First-principles data

With r2SCAN, we obtain for CrB-type ZrPd (remark: has imaginary modes) a most negative vibrational frequency of the lattice of -17 1/cm and an upper limit of the phonon spectrum of 208 1/cm.

Calculations on Ca2AgSbS4 (space group Fmm2) with r2SCAN (remark: has imaginary modes) yield a most negative vibrational frequency of the lattice of -33 1/cm, an upper limit of the phonon spectrum of 327 1/cm and a maximum ω_LO(Γ) of 324 1/cm.

Calculations on tetragonal bismuth tungsten oxide (space group P4₂/mnm) with r2SCAN (remark: has imaginary modes) yield a most negative vibrational frequency of the lattice of -179 1/cm and an upper limit of the phonon spectrum of 822 1/cm.

With r2SCAN+U+rVV10, we obtain for tetragonal Ca₂FeO₃Br (space group P4/nmm) (remark: has imaginary modes) a most negative vibrational frequency of the lattice of -105 1/cm, an upper limit of the phonon spectrum of 757 1/cm and a maximum ω_LO(Γ) of 751 1/cm.

Calculations on cubic monocalcium silicate perovskite (space group Pm3̄m) with r2SCAN (remark: has imaginary modes) yield a most negative vibrational frequency of the lattice of -99 1/cm, an upper limit of the phonon spectrum of 930 1/cm and a maximum ω_LO(Γ) of 900 1/cm.

With r2SCAN, we obtain for rhombohedral Sr₃Sc₄O₉ (space group R3) (remark: has imaginary modes) a most negative vibrational frequency of the lattice of -16 1/cm and an upper limit of the phonon spectrum of 732 1/cm.

Calculations on monoclinic Sn₂WF₈ (space group C2/m) with r2SCAN+U+rVV10 (remark: has imaginary modes) yield a most negative vibrational frequency of the lattice of -531 1/cm and an upper limit of the phonon spectrum of 614 1/cm.

Calculations on monoclinic Bi₂ZnF₈ (space group C2/m) with r2SCAN (remark: has imaginary modes) yield a most negative vibrational frequency of the lattice of -47 1/cm, an upper limit of the phonon spectrum of 576 1/cm and a maximum ω_LO(Γ) of 576 1/cm.

Calculations on rhombohedral silver bismuth sulphide (space group R3̄m) with r2SCAN (remark: has imaginary modes) yield a most negative vibrational frequency of the lattice of -47 1/cm and an upper limit of the phonon spectrum of 253 1/cm.

Calculations on tetragonal Sr₄GeSe₅ (space group I4) with r2SCAN+rVV10 (remark: has imaginary modes) yield a most negative vibrational frequency of the lattice of -22 1/cm, an upper limit of the phonon spectrum of 220 1/cm and a maximum ω_LO(Γ) of 220 1/cm.

Calculations on monoclinic SrCuF₅ (space group C2/c) with r2SCAN (remark: has imaginary modes) yield a most negative vibrational frequency of the lattice of -16 1/cm, an upper limit of the phonon spectrum of 620 1/cm and a maximum ω_LO(Γ) of 620 1/cm.

With r2SCAN, we obtain for Ba2CuSbO6 (space group I4/mmm) (remark: has imaginary modes) a most negative vibrational frequency of the lattice of -35 1/cm.

With r2SCAN+U, we obtain for tetragonal MnSbF₄ (space group I4₁/amd) (remark: has imaginary modes) a most negative vibrational frequency of the lattice of -36 1/cm.

Calculations on BiVO4 (space group Cmcm) with r2SCAN (remark: has imaginary modes) yield a most negative vibrational frequency of the lattice of -153 1/cm, an upper limit of the phonon spectrum of 954 1/cm and a maximum ω_LO(Γ) of 943 1/cm.

With r2SCAN, we obtain for MoPt2 (space group Immm) (remark: has imaginary modes) a most negative vibrational frequency of the lattice of -100 1/cm and an upper limit of the phonon spectrum of 232 1/cm.

Calculations on monoclinic SbAsF₈ (space group P2₁/m) with r2SCAN+rVV10 (remark: has imaginary modes) yield a most negative vibrational frequency of the lattice of -38 1/cm, an upper limit of the phonon spectrum of 739 1/cm and a maximum ω_LO(Γ) of 739 1/cm.